Calculated properties

## AsP3Sb4Sc8 (I4/mmm)
PBEsol+SOC results
ΔE_f: -1.14 eV atom⁻¹

## GaTa2W3 (Cmmm)
BEEF-vdW results
ΔE_f: 0.07 eV atom⁻¹